Calculations on Cd2PtO4 (#65) with r²SCAN yield a compression modulus of 120 GPa. With PET-OMAD-S (machine-learned potential), we obtain for GaP (gallium phosphide) (#205) a compression modulus of 76 GPa. Experiment gives GaP (cubic, F-43m) a bulk modulus of 89 GPa. Calculations on Sc3Mn2Ag (P4/mmm) with PET-OMat-S (machine-learned potential) yield a compression modulus of 61 GPa. Calculations on EuCu (#194) with GGA-PBEsol yield a compression modulus of 28 GPa. Calculations on Ba6MgLi (#139) with PET-OMat-S (machine-learned potential) yield a compression modulus of 9 GPa. Calculations on In3AlP3Bi (#6) with PET-OMAD-S (machine-learned potential) yield a compression modulus of 56 GPa. Calculations on LaFeIrSi2 (#22) (ordered F222 structure) with PET-OMat-S (machine-learned potential) yield a compression modulus of 127 GPa. With GGA-PBEsol, we obtain for Ru3Sn4 (#166) a compression modulus of 153 GPa. Calculations on rocksalt indium phosphide (#225) with r²SCAN yield a compression modulus of 85 GPa. As measured, it has a bulk modulus of 130 GPa (NaCl, high-pressure phase, extrapolated to zero pressure, ADXD). With PET-OMat-S (machine-learned potential), we obtain for WRu2Co (R-3m) a compression modulus of 241 GPa. Calculations on ZrAuGa (#187) with PET-MAD-S 1.6 (machine-learned potential) yield a compression modulus of 135 GPa. Calculations on Ti2N2S (P-3m1) with GGA-PBEsol yield a compression modulus of 182 GPa. With SevenNet-l3i5 (machine-learned potential), we obtain for Y4IrNi3 (I4/mmm) a compression modulus of 90 GPa. With HISS, we obtain for Sc2PdGa2 (#127) a compression modulus of 104 GPa. Calculations on Cd2SnGeP3As (#6) with MACE-MPA-0 (machine-learned potential) yield a compression modulus of 54 GPa. Calculations on Ca5Se4Te (I4/m) with PET-OMAD-S+D3(BJ) (machine-learned potential) yield a compression modulus of 52 GPa. With rev-vdW-DF2, we obtain for ZnGeSe (#156) a compression modulus of 51 GPa. Calculations on Ta2Mn2FeAl (Cmcm) with GGA-PBEsol yield a compression modulus of 232 GPa. Calculations on YHfGe (#129) (same cell size and shape as YTiGe) with r²SCAN yield a compression modulus of 125 GPa. Calculations on Lu5Ru4In (P4/mmm) with r²SCAN yield a compression modulus of 107 GPa. With GFN1-xTB (tight binding), we obtain for B2PAs (I-42d) a compression modulus of 157 GPa. Calculations on MnPt5Sb (#123) with GGA-PBEsol yield a compression modulus of 206 GPa. Calculations on TaPd6Sb (#123) with r²SCAN yield a compression modulus of 180 GPa. Calculations on CaPbHgO2Cl2 (Cm) with MACE-MPA-0 (machine-learned potential) yield a compression modulus of 39 GPa.